α-cristobalite SiO2(101) with a single-silanol density of 4.9 nm⁻², band of the O-H stretch of weakly hydrogen-bonded OH bonded to Hf and Si (one mode per cell) at the reacting site after the step Al-O-H* + HfCl4 → Al-O-HfCl3* + HCl (earlier: AlMe3 monomer binds at O-H and loses Me as CH4, then H2O replaces the grafted group's Me with OH, releasing CH4 (twice)), 1.6 nm² cell
functional: GGA-PBEsol
remark: the product may have lower forms
mean length of the bonds involved in the stretch: 1.002 Å